Calculated properties

PBEsol+DMFT run on MoCo [P4/mmm], -2% biaxial strain in the (001) plane finished: largest lasting moment of a d shell in the paramagnet = 0.147 μB, largest instantaneous moment of a d shell = 1.742 μB, mass enhancement of the quasiparticles = 1.334
PBEsol+DMFT run on V2TaN3 [P31m] finished: largest lasting moment of a d shell in the paramagnet = 0.238 μB, largest instantaneous moment of a d shell = 1.772 μB, mass enhancement of the quasiparticles = 1.320
PBEsol+DMFT run on Ti5Te [Cmmm], P = 8 GPa finished: largest lasting moment of a d shell in the paramagnet = 0.365 μB, largest instantaneous moment of a d shell = 1.695 μB, mass enhancement of the quasiparticles = 1.269
PBEsol+DMFT run on Al7Nb [P2/m] finished: largest lasting moment of a d shell in the paramagnet = 0.143 μB, largest instantaneous moment of a d shell = 1.746 μB, mass enhancement of the quasiparticles = 1.047
PBEsol+DMFT run on RhBaO6I [P312] finished: largest lasting moment of a d shell in the paramagnet = 0.013 μB, largest instantaneous moment of a d shell = 1.049 μB
PBEsol+DMFT run on L10 VIr [P4/mmm] finished: largest lasting moment of a d shell in the paramagnet = 0.316 μB, largest instantaneous moment of a d shell = 1.869 μB, mass enhancement of the quasiparticles = 1.272
PBEsol+DMFT run on Ga3Fe2Mn [Cmmm] finished: largest lasting moment of a d shell in the paramagnet = 2.834 μB, largest instantaneous moment of a d shell = 3.154 μB
PBEsol+DMFT run on RhAgCs2F6 [Fm-3m] finished: largest lasting moment of a d shell in the paramagnet = 0.000 μB, largest instantaneous moment of a d shell = 0.816 μB